Computed values

SrTiO<sub>3</sub> perovskite, (110) film clamped to the lattice of SrNbO3, space group Cc
functional: r2SCAN+rVV10
remark: not checked against measurements
average bond length at the Sr sites: 2.769 angstrom
shortest Sr bond length: 2.622 angstrom
effective number of nearest neighbors around Sr: 11.2
max. Sr displacement from ideal site: 0.16 angstrom
average bond length at the Ti sites: 1.946 angstrom
shortest Ti bond length: 1.862 angstrom

indium-doped Hf<sub>0.5</sub>Zr<sub>0.5</sub>O<sub>2</sub> in the polar Pca2_1 phase, In on 12.5% of cation sites with compensating V_O on 3.12% of O sites, stress-free, one quasi-random Hf14Zr14In4O62 cell, single domain, axis 1 the long one and 3 along the polarization as counted from fluorite
functional: DFT (r2SCAN)
remark: not checked against measurements
stiffness tensor element c<sub>11</sub>: 306 GPa
stiffness tensor element c<sub>22</sub>: 378 GPa
stiffness tensor element c<sub>33</sub>: 385 GPa
stiffness tensor element c<sub>23</sub>: 131 GPa
stiffness tensor element c<sub>13</sub>: 97 GPa
stiffness tensor element c<sub>12</sub>: 126 GPa

Cr adatom on free-standing bicrystalline graphene with a pentagon-heptagon tilt boundary, θ = 21.8°, where it lands, in a periodic sheet of 96 atoms
functional: r2SCAN+rVV10
E<sub>vac</sub> − E<sub>F</sub> on the atom's side: 3.76 eV

CH3F adsorbed on Si-terminated CoSi2(111)
functional: RPBE//rev-vdW-DF2
remark: the same calculation in rev-vdW-DF2 missed its lab check
adsorption energy, with more negative values meaning stronger binding: 0.07 eV
E<sub>f</sub> [CH<sub>4</sub>(g)/HF(g)/H<sub>2</sub>(g) reference]: 1.28 eV

the reaction SiBr3Cl* → SiBr2Cl* + Br* on Si-terminated tetragonal MoSi2(112)
functional: RPBE//rev-vdW-DF2
remark: the reactant is unbound in this method, so this means little
activation energy from the adsorbed reactant: 0.63 eV

carbon in Fd-3m, #227, in shear on (001) along [100], other stresses relaxed
functional: DFT (r2SCAN)
change in volume when sheared to 1.4% strain: 0.0 %
change in volume when sheared to 3.5% strain: 0.1 %
change in volume when sheared to 7% strain: 0.4 %
change in volume when sheared to 10.5% strain: 1.0 %
change in volume when sheared to 14% strain: 1.8 %
change in volume when sheared to 17.5% strain: 2.8 %

α-quartz silica in P3<sub>2</sub>21, #154, C<sub>Si</sub>-B<sub>Si</sub> associate, charge 0, spin 1/2, about C1 symmetry, nucleus: O with 1 Si at 1.66 Å, with the most spin
functional: DD-PBE0 on HSE06 geometries
isotropic part of the ¹⁷O hyperfine tensor: -47.3 MHz
anisotropic ¹⁷O hyperfine coupling constant b (A∥ = a + 2b): -137 MHz
¹⁷O NQCC: -16.2 MHz
N↑ − N↓ in the atom's Voronoi cell: 0.955 electrons

H<sub>2</sub>O<sub>2</sub>-induced oxidation in water of the Ge–Te linkage in a GeH<sub>2</sub>(OH)–TeGeH<sub>3</sub> cluster representing GeTe, 3 further explicit waters, etchant at 1 mol/L, multistep oxidation
functional: B3LYP-D4/C-PCM
remark: this method missed its lab check; B3LYP-D4 and ωB97M-V disagree, so the saddle may be misplaced
increase in Gibbs energy at 25 °C across the pair of points setting the barrier in ωB97M-V: 74.2 kJ/mol

Cu(111) with adsorbed SiHCl<sub>3</sub> and no other surface species or termination layer, coverage 1.14 per nm², intact
functional: r2SCAN+rVV10
remark: at best metastable, as a reacted form is lower in r2SCAN+rVV10
adsorption-induced deformation energy of the surface: 0.00 eV
adsorbate preparation energy: 0.00 eV
adsorbate-slab interaction energy, excluding deformation energies: -0.49 eV
nonlocal vdW term of the adsorption energy: -0.38 eV
adsorption-induced change in zero-point energy: 0.00 eV
maximum adsorbate vibrational wavenumber (harmonic approximation): 2296 cm^-1

a-InGaZnO (In:Ga:Zn = 5:1:3), Ga atom (neighbours O at 1.82, 1.83 and 1.89 Å; H at 1.72 Å; nearest metal Ga at 3.03 Å; 1.72 Å from the defect) at an O vacancy holding one H (charge +1; as H on metal; the missing O was bonded to 1 Ga and 2 Zn; nearest metals Ga at 1.9 Å, Zn at 2.0 Å, Zn at 2.3 Å, In at 3.0 Å and Ga at 3.4 Å)
functional: DFT (r2SCAN)
remark: such values missed their lab check; a learned potential made the glass
C_Q(⁷¹Ga): 21.0 MHz
quadrupole asymmetry parameter η: 0.46

the gas-phase ligand exchange MoCl4 + Si2H6 → MoHCl3 + SiH3SiH2Cl
functional: PBE0-D3(BJ)//ωB97X-D3(BJ)
remark: not checked against measurements
reaction enthalpy ΔH<sub>r</sub> (298 K): 21.9 kJ/mol

the gas-phase dissociative ionization e⁻ + MoF2(NH2) → MoF(NH2)⁺ + F + 2 e⁻
functional: CCSD(T)//ωB97X-D3(BJ)
remark: not checked against measurements
0 K thermochemical threshold energy: 13.21 eV

hexagonal boron nitride, point defect Si<sub>N</sub>
functional: DD-RSH-CAM
shortest Si–N bond length, q = +3: 1.91 angstrom
off-center displacement of Si (charge state +3): 1.13 angstrom
shortest Si–B bond length, q = +1: 1.89 angstrom
off-center displacement of Si (charge state +1): 1.26 angstrom
shortest Si–B bond length, q = 0: 1.88 angstrom
off-center displacement of Si (charge state 0): 1.07 angstrom

amorphous In-Ga-Zn oxide (In:Ga:Zn = 10:1:1), In atom (bonded to 4 O; 2.94 Å from the defect) at interstitial H (charge +1; as a hydroxyl; nearest metals In at 2.5 Å, In at 2.7 Å, Zn at 2.7 Å, In at 2.9 Å and In at 3.1 Å)
functional: DFT (r2SCAN)
remark: such values missed their lab check, which had only other elements; a learned potential made the glass
quadrupole coupling constant C_Q of ¹¹⁵In: -72 MHz
quadrupole asymmetry parameter η: 0.41

a-InGaZnO (In:Ga:Zn = 4:2:3), O atom (bonded to 2 In and 2 Zn; 3.04 Å from the defect) at interstitial H (charge +1; as a hydroxyl; nearest metals In at 2.6 Å, In at 2.7 Å, Zn at 2.9 Å, In at 3.2 Å and In at 3.3 Å)
functional: DFT (r2SCAN)
remark: not checked against measurements; a learned potential made the glass; without the cell's charged background, about 0.2 eV higher per unit of positive charge; with the core hole its sign may differ
O 1s XPS binding energy shift (initial-state approximation) referenced to the mean of all O sites in the defect-free film: 0.50 eV
O 1s binding energy shift in the initial-state approximation, relative to the same atom without the defect: 0.35 eV

reaction TiCpCl3* + Al* → TiCpCl2* + AlCl* on Al-terminated Al3Ti(110)
functional: harmonic transition-state theory on r2SCAN+rVV10//rev-vdW-DF2
remark: the same calculation in rev-vdW-DF2 missed its lab check on barriers; may include the slab's own magnetism; a lower path, on which other bonds change too, may exist
log10 of the backward rate constant in site⁻¹ s⁻¹ at 300 °C and unit coverages: -3.1

first transition state (TS1) along the pathway by which HCl breaks the Ti–O bond of Ti(OH)<sub>2</sub>F-OTi(OH)<sub>3</sub> (a cluster representing TiO<sub>2</sub>) in water, 3 further explicit waters, etchant at 1 mol/L, its parts already together, a path on which the metal first binds the new group; at this point: Ti-Cl forms
functional: ωB97M-V/SMD//B3LYP-D4
Ti-O WBO (bond to leaving group): 0.96
intrinsic atomic orbital partial charge on the central titanium atom: 1.55 e
IAO charge on the leaving O: -0.74 e
Wiberg index for the partially formed Ti-Cl bond: 0.12

the aqueous conversion of [Co(C2H2O2S)(H2O)4] (octahedral, quartet, ligand bound by 1 carboxyl O and 1 thiol S) to [Co(C2H2O2S)(H2O)2] (tetrahedral, quartet, ligand bound by 1 carboxyl O and 1 thiol S), balanced by liquid water; ligand, in any protonation state: thioglycolate
functional: PBE0-D3(BJ)/SMD//B3LYP-D4 with no outer waters
remark: not checked against measurements
standard Gibbs energy change (ΔG°, 25 °C): -6.7 kJ/mol

Σ5 (310)[001] symmetric tilt grain boundary in fcc Ag, pulled along its normal at 0 K with the lateral lattice held, 40-site bicrystal 4.1 Å across at its narrowest with boundaries 13 Å apart, 450 eV cutoff, strain counted from the clean bicrystal's length, tension positive
functional: DFT (PBEsol)
σ<sub>n</sub> at ε = 14.25%: 11.1 GPa

Al(CH<sub>3</sub>)<sub>2</sub>F* → Al(CH<sub>3</sub>)<sub>2</sub>* + F* on Al/Ir-terminated IrAl(110)
functional: harmonic transition-state theory on rev-vdW-DF2
remark: this method missed its lab check on barriers
log10(k<sub>1</sub>/s⁻¹), forward step, T = 200 °C: 0.8
log10(k<sub>1</sub>/s⁻¹), forward step, T = 300 °C: 3.0
log10(k<sub>1</sub>/s⁻¹), forward step, T = 400 °C: 4.5
log10 of the backward rate constant in site⁻¹ s⁻¹ at 300 °C and unit coverages: 10.7
log10 of the reaction probability per gas-surface collision at 300 °C: 0.0

isolated system of two neutral silicon atoms, lowest electronic state found, relative to the separate atoms
functional: scalar-relativistic ωB97M-V
remark: not checked against measurements
E<sub>int</sub> at R = 0.9 Å: 75.85 eV
E<sub>int</sub> at R = 1 Å: 51.03 eV
E<sub>int</sub> at R = 1.1 Å: 34.59 eV
E<sub>int</sub> at R = 1.2 Å: 23.08 eV
E<sub>int</sub> at R = 1.3 Å: 14.77 eV
E<sub>int</sub> at R = 1.4 Å: 8.776 eV

the aqueous half-reaction [Ru(H2PO4)(H2O)5]²⁺ + e⁻ ⇌ [Ru(H2PO4)(H2O)5]⁺, ligand, in any protonation state: phosphate
functional: ωB97M-V/C-PCM//B3LYP-D4 with no outer waters and a literature proton hydration energy
remark: the same calculation in ωB97M-V/SMD missed its lab check
standard reduction potential E° versus the standard hydrogen electrode: 1.15 V

Mo in Im-3m, Ca on Mo's site at the top of the slip by 1/2[1-11] on (110)
functional: PBEsol on r2SCAN geometries
remark: not checked against measurements
ΔE<sub>seg</sub> (site adjacent to the fault plane, nearest position, negative = segregation favored): -0.625 eV

amorphous GaZnO_x (Ga/Zn = 2/1), Zn atom (bonded to 4 O; 3.83 Å from the defect) at interstitial H (charge -1; as H on metal; nearest metals Zn at 1.6 Å, Zn at 1.7 Å, Zn at 2.4 Å, Zn at 2.8 Å and Ga at 3.5 Å)
functional: DFT (r2SCAN)
remark: such values missed their lab check; a learned potential made the glass; usually not the lowest form at this charge; includes a lasting rearrangement of the glass
⁶⁷Zn quadrupolar coupling constant C_Q: 33.4 MHz
quadrupole asymmetry parameter η: 0.32